Simulation summary

Q: What does r²SCAN shifted to the HSE06 gap give for Ca4Al6WO16 (space group I-4)?
A: The absorption threshold for vertical transitions at α = 1 μm⁻¹ is 6.24 eV, the calculated onset–gap separation (E_onset − E_gap) is 0.54 eV, the absorption threshold for vertical transitions at α = 10 μm⁻¹ is 6.84 eV, the coefficient of direct absorption for 589 nm light is 0.00 per μm and the η_max of an ideal 0.5 μm thick solar cell (direct transitions only) is 0.0 %.

Q: What does r2SCAN meta-GGA give for CaCuAgIn (space group F-43m)?
A: The interband part of Im ε(ω) at a photon energy of 3 eV is 4.9 and the interband part of Im ε(ω) at a photon energy of 5 eV is 6.3.

Task: estimate the r2SCAN meta-GGA result for LiLaBiH (space group P4/nmm).
Answer: EFG V_zz (H) -0.15 ×10²¹ V/m², EFG asymmetry parameter η at the H site 0.00, magnitude of C_Q(H) 0.010 MHz and maximum hydrogen nuclear quadrupole resonance (NQR) frequency 0.008 MHz

Task: estimate the r2SCAN meta-GGA result for ZrNb4Mo5 (space group P4/mmm).
Answer: ε_1 at 633 nm -4.4 and imaginary part of the dielectric function at 633 nm 21

Q: What does r2SCAN meta-GGA give for Ca2Pd3Ga4Sn (space group P-4m2)?
A: The interband part of Im ε(ω) at a photon energy of 3 eV is 8.4 and the interband part of Im ε(ω) at a photon energy of 5 eV is 5.9.

Q: What does r2SCAN meta-GGA give for Ni4Pt (space group I4/m)?
A: The resistivity × MFP, worst axis is 6.67 ×10⁻¹⁶ Ω m² and the degree of spin polarization of the current is 28 %.

Task: estimate the r2SCAN meta-GGA result for Mn2AsP (space group Pmmn).
Answer: Mn 3d PDOS at E_F (states/eV/Mn atom) 0.46, As 4s PDOS at E_F (states/eV/As atom) 0.046, As 4p PDOS at E_F (states/eV/As atom) 0.34 and P 3p PDOS at E_F (states/eV/P atom) 0.32

Task: estimate the r2SCAN meta-GGA result for Rb2UO2Cl4·2H2O (space group P-1).
Answer: average Bader volume of Rb 27.1 Å^3, average Bader volume of U 16.1 Å^3, average Bader volume of O 19.3 Å^3, average Bader volume of H 2.7 Å^3 and average Bader volume of Cl 35.2 Å^3

Q: What does r2SCAN meta-GGA give for OsSbTe (space group P21/c)?
A: The Bader partial charge averaged over Os sites is -0.41 e, the Bader partial charge averaged over Sb sites is 0.39 e and the Bader partial charge averaged over Te sites is 0.02 e.

Task: estimate the r2SCAN meta-GGA result for Ce2FeIr3Si4 (space group P-4m2).
Answer: resistivity × MFP, worst axis 51.3 ×10⁻¹⁶ Ω m²

Task: estimate the r²SCAN shifted to the HSE06 gap result for BaCu2Se2 (space group I4/mmm).
Answer: calculated onset–gap separation (E_onset − E_gap) 0.01 eV, absorption threshold for vertical transitions at α = 10 μm⁻¹ 2.30 eV, coefficient of direct absorption for 589 nm light 5.1 per μm and η_max of an ideal 0.5 μm thick solar cell (direct transitions only) 32.4 %

Q: What does r2SCAN meta-GGA give for Sr2MgNiSn6 (space group P-3m1)?
A: The N(E_F) including spin-orbit coupling is 0.56 per eV per atom.

Task: estimate the r²SCAN+rVV10 result for GdZnInTe3 (space group Cmcm).
Answer: first-neighbor distance r(Zn–Te) 2.65 Å, first-neighbor distance r(Gd–Te) 3.10 Å and first-neighbor distance r(In–Te) 3.42 Å

Task: estimate the r²SCAN+U result for MgV4O10 (space group Pm).
Answer: Pugh ratio (K/G) 1.94, longitudinal wave velocity 6.40 km/s, transverse wave speed c_T 3.54 km/s, average sound velocity 3.94 km/s, T_D 516 K and minimum phonon thermal conductivity 1.4 W/mK

Task: estimate the r2SCAN meta-GGA result for La6RhIr (space group P-31c).
Answer: ε_1 at 633 nm -5.7 and imaginary part of the dielectric function at 633 nm 16

Task: estimate the r2SCAN meta-GGA result for RhPd2In4 (space group I4/mmm).
Answer: unscreened Drude plasma frequency ħω_p 6.23 eV, lowest of the three principal unscreened plasma energies 6.02 eV, first (lowest) plasmon energy 11.64 eV, solar absorptivity of the opaque material 37 %, luminous transmittance of a 10 nm thick film 38 % and width of the photon-energy range with hyperbolic dispersion 0.00 eV

Task: estimate the r2SCAN meta-GGA result for CuAgAl (space group C2/m).
Answer: EFG V_zz (Al) -0.57 ×10²¹ V/m², EFG asymmetry parameter η at the Al site 0.72, magnitude of C_Q(Al) 2.01 MHz and maximum aluminum nuclear quadrupole resonance (NQR) frequency 0.558 MHz

Task: estimate the r2SCAN meta-GGA result for La2PtAg (space group P21/m).
Answer: number of 4d electrons per silver atom in filled states 9.7 and E_F-referenced center of mass of the occupied Ag 4d partial DOS -5.28 eV

Task: estimate the r2SCAN meta-GGA result for Nb4C3N (space group P2/c).
Answer: average Bader volume of Nb 10.9 Å^3, average Bader volume of C 11.4 Å^3 and average Bader volume of N 11.7 Å^3

Q: What does r²SCAN+rVV10 give for Rb2AgBrCl6 (space group I4/mmm)?
A: The number of 4p electrons per rubidium atom in filled states is 6.0, the occupied Rb 4p band centre relative to the VBM is -10.34 eV, the number of 4d electrons per silver atom in filled states is 9.5, the occupied Ag 4d band centre relative to the VBM is -3.78 eV, the number of 4p electrons per bromine atom in filled states is 4.5 and the number of 3p electrons per chlorine atom in filled states is 5.5.

Task: estimate the r²SCAN+rVV10 result for Pb2CeS4 (space group Pbam).
Answer: average Bader volume of Pb 24.9 Å^3, average Bader volume of Ce 18.6 Å^3 and average Bader volume of S 29.3 Å^3

Q: What does r2SCAN meta-GGA give for Ti2VMo (space group F-43m)?
A: The unscreened Drude plasma frequency ħω_p is 5.79 eV, the first (lowest) plasmon energy is 9.99 eV, the plasmonic figure of merit −ε′/ε″ at 633 nm is 0.12, the solar absorptivity of the opaque material is 39 %, the luminous transmittance of a 10 nm thick film is 21 % and the average imaginary part of the interband relative permittivity (800–2500 nm) is 30.

Task: estimate the HSE06 hybrid DFT result for Ba6PN2F3 (space group C2/m).
Answer: calculated VBM–CBM gap 1.86 eV

Q: What does r2SCAN meta-GGA give for Cs4NpF10 (space group I4/m)?
A: The cell volume per atom is 23.5 Å³/atom.

Q: What does r²SCAN+rVV10 give for CaBi2 (space group Cmcm)?
A: The CIELAB lightness L* is 80, the a* value is 5, the CIE b* is 1 and the chroma in the CIE L*a*b* colour space is 5.

Task: estimate the r²SCAN+rVV10 result for Cr2IrTe6 (space group C2/m).
Answer: Cr 3d PDOS at E_F (states/eV/Cr atom) 0.33, Ir 5d PDOS at E_F (states/eV/Ir atom) 0.60, Te 5s PDOS at E_F (states/eV/Te atom) 0.012 and Te 5p PDOS at E_F (states/eV/Te atom) 0.51

Task: estimate the r²SCAN+rVV10 result for Tl2InGaBr6 (space group R-3).
Answer: m_n* parallel to the (001) plane 0.38 mₑ and electron m* (∥ c) 0.55 mₑ

Q: What does r2SCAN meta-GGA give for GdMoO4F (space group P21/c)?
A: The effective mass of holes at an angle of 21° to [101] is 2.7 mₑ, the hole effective mass along the b axis is 3.5 mₑ and the effective mass of holes at an angle of 5° to [10−1] is 29 mₑ.

Q: What does HSE06 hybrid DFT give for BiGaTe (space group Cm)?
A: The calculated minimum vertical gap between the valence and conduction bands is 0.84 eV, the calculated E_g (with SOC) is 0.08 eV and the calculated minimum direct band gap with spin-orbit coupling is 0.35 eV.

Task: estimate the r²SCAN+U result for CoFeAm2O6 (space group P21/c).
Answer: average Bader volume of Co 7.1 Å^3, average Bader volume of Fe 7.2 Å^3, average Bader volume of Am 16.4 Å^3 and average Bader volume of O 10.9 Å^3

Task: estimate the r2SCAN meta-GGA result for Th2Zn17-type Dy2Zn17.
Answer: C11 183 GPa, C12 59.0 GPa, C13 47.5 GPa, C33 194 GPa, C44 61.7 GPa and C14 -2.9 GPa

Q: What does r2SCAN meta-GGA give for Y2WMnSi2C (space group Cm)?
A: The C44 is 108 GPa, the C55 is 75.8 GPa, the C66 is 81.1 GPa, the C15 is 20.4 GPa, the C25 is -5.9 GPa and the C35 is -7.0 GPa.